DFT results

Compound	Symmetry	System	Method	Remark	Result
Ni3La4Sb8	Fmm2	-	TASK	-	DOS within ~0.4 eV of EF 0.508 states/eV per atom
Mn2Cu2Ca3Sb4	P-3m1	neutral Sb_i, 33-atom supercell, elemental reference states	DFT-HSE06	doubtful: it includes the strain energy of another functional's geometry	formation enthalpy 4.47 eV
Ag2ZnF5	Cmcm	-	SOGGA	-	DOS within ~0.4 eV of EF 0.494 states/eV per atom
Zn4Mg7Ca3	C2/m	In_Mg (3-fold site), 1 out of 21	SOGGA	-	DOS within ~0.4 eV of EF 0.547 states/eV per atom
SnGaAu4Sb2	I4/mmm	(100)-oriented surface, film thickness 11.2 Å	HISS	doubtful: it includes the strain energy of another functional's geometry	surface energy 0.36 J/m2
Ga2In4As3Sb3	Pm	neutral Ga_Sb (next to 4 In), 24-atom supercell, elemental reference states	DFT-PBEsol	-	formation enthalpy 0.86 eV
Al2CuCo	Fm-3m	(110)-oriented surface, film thickness 4.1 Å	r2SCAN+rVV10	-	calculated bandgap energy 0.00 eV
AgAuPdY	I-4m2	neutral Y_Ag, 32-atom supercell, elemental reference states	optB88-vdW	doubtful: it includes the strain energy of another functional's geometry	formation enthalpy 0.50 eV
SnPb4Se4Te	Cm	(010)-oriented surface, film thickness 8.7 Å	SG4	-	electron affinity χ 3.47 eV
Pt4CoFe3	P4/mmm	(110)-oriented surface, film thickness 3.8 Å	DFT-HSE06	doubtful: it includes the strain energy of another functional's geometry	surface energy 1.97 J/m2
ScZn2	P63/mmc	neutral Zn vacancy (12-fold site), 36-atom cell, Zn-rich	DFT-HSE06	doubtful: it includes the strain energy of another functional's geometry	formation enthalpy 1.56 eV
Sc2Te3 (scandium sesquitelluride)	Fddd	(100)-oriented surface, film thickness 8.1 Å	DFT-HSE06	-	avg. NN distance rNN 2.773 Å; distance between the top and bottom atomic planes of the slab 7.082 Å; shortest interatomic distance 2.683 Å